First-principles data

## monoclinic ordered Sn₀.₅Si₀.₅O₂ (space group C2/m), biaxial ε∥ = -2%, (100) plane
LDA results
electron band mass: 0.54 m_0

## monoclinic Li₂NiHfS₄ (space group P2/m)
PBEsol results
compression modulus: 56 GPa

## cubic titanium monoxide (TiO) (space group Fm-3m)
HSE03 results
theoretical Eg: 0.0 eV

## cubic PbCaFeTaO₆ (space group F-43m)
RPBE results
largest on-site spin moment: 4.069 Bohr magnetons

## rhombohedral Fe₂Co₂Ni (space group R3m), biaxial ε∥ = -4.5%, (0001) plane
BLYP results
total magnetic moment per atom: 1.6 μ_B/atom

## Hf2S3Se (space group P3m1)
PBE+D3(BJ) results
volume: 22 Å³ per atom

## γ-silicon nitride (space group Fd-3m)
PBE results
remark: doubtful: it includes the strain energy of another functional's geometry
energy relative to the P31c phase: 144.4 meV/atom

## tetragonal lanthanum vanadate (space group I4₁/amd), +3% equibiaxial strain in (100), other strain components zero
PBEsol results
energy difference ΔE with respect to the unstrained lattice: 23.58 meV/atom
average in-plane normal stress (+ tensile, − compressive): 8.065 GPa

## orthorhombic MnFePtNi (space group Pmmm)
PBE results
remark: not the ground state
DOS within ~0.2 eV of EF: 1.091 states/eV per atom
spin polarisation in the vicinity of the Fermi level: 26.80 %
largest on-site spin moment: 2.687 Bohr magnetons

## Cu2GaAlSe4 (space group I-4), +1.5% uniaxial strain along [100]
PBE results
harmonic mean of the directional hole effective masses: 0.211 m_0

## hexagonal Cs₂ZrPCl (space group P-6m2)
PET-OMat-S (machine-learned potential) results
remark: without LO-TO splitting
highest-frequency Γ mode without LO–TO splitting: 297 cm^-1

## rhombohedral ordered Cd₀.₅Zn₀.₅Te (space group R3m), -2.25% equibiaxial strain in (0001), other strain components zero
MACE-MPA-0 (machine-learned potential) results
energy difference ΔE with respect to the unstrained lattice: 10.14 meV/atom
average in-plane normal stress (+ tensile, − compressive): -2.290 GPa